r2SCAN gives Cs$_4$NaSnWO$_3$F$_9$ in Pm, No. 6 a volume of 19 Å³/atom.
HSE06 gives BaCu$_2$SnS$_4$ in Ama2, No. 40 a volume of 24 Å³/atom.
r2SCAN+rVV10 predicts that BiSc$_2$O$_3$F$_3$ in P31m, No. 157 has an exfoliation energy of 53.7 meV/Å².
optB86b-vdW gives Sr$_3$HgIn$_8$I$_{32}$ in C2/m, No. 12 a net moment of 0.0 μB/atom.
r2SCAN predicts that an interstitial hydrogen atom in UOs$_2$SiC in Cmcm, No. 63 has a binding energy of one added H atom of -0.58 eV, a volume that one added H atom takes up of 2.3 Å³ and a change of the cell's net moment with one H atom added of 0.04 μB.
r2SCAN predicts that Hf5CuSn3 in P63/mcm has a shear modulus of 68 GPa and a Young's modulus of 174 GPa.
r2SCAN gives Hf$_{18}$Si$_{11}$N$_{22}$ in P-62m, No. 189 a bulk modulus of 183 GPa.
HSE06, as a correction to r2SCAN+rVV10 gives the (100) surface of Cs2Lu4MgTe8 in Pmma an ionisation energy by HSE06 of 4.95 eV and an electron affinity by HSE06 at the most stable face of 3.26 eV.
DD-r2SCANH with spin-orbit coupling predicts that K$_2$BiS$_2$ in P2$_1$/c, No. 14 has a calculated band gap of 2.6 eV.
r2SCAN+rVV10 predicts that Ge$_2$SiSe$_4$Br$_4$ in P222$_1$, No. 17 has a density of 3.83 g/cm³, an energy above competing phases of 33 meV/atom and a cohesive energy of 3.23 eV/atom.
LDA gives Zr$_5$In$_7$Al$_5$Sn$_3$ in F222, No. 22 a net moment of 0.0 μB/atom.
r2SCAN gives Zr$_{35}$TiNi$_{11}$BiN$_{12}$ in Pmm2, No. 25 an energy of formation of -1.0 eV/atom.
rev-vdW-DF2 predicts that ScSe$_3$ in Cmcm, No. 63 has an energy of formation of -1.1 eV/atom.
r2SCAN+U gives the Li$_5$CuCo$_3$Si$_3$O$_{12}$(0 1 0) surface in Pc, No. 7 (on: cation) an adsorption energy of CO on a metal or metalloid ion of -1.48 eV, an adsorption energy of H2O on a metal or metalloid ion of -0.79 eV and an adsorption energy of CO on a metal or metalloid ion less that of H2O of -0.69 eV.
r2SCAN predicts that rhombohedral Sc3ZrC2NHF in #160 has an energy of formation of -1.6 eV/atom.
PBE0 predicts that NaAgBeSiS4 in I-4 has a calculated band gap of 4.7 eV.